Calculated properties

Task: estimate the mBEEF result for the Sr-Mg-Zn-Ga compound SrMgZnGa2 (I-4m2) ((110) plane strained biaxially by +1.5%, remaining dimensions unchanged).
Answer: calculated energy band gap 0.00 eV

Q: What does r²SCAN give for calcium zinc mercury arsenide (Ca4Zn3HgAs4) (P1)?
A: The Hg–neighbour distance averaged over the 4 closest atoms is 2.781 angstrom.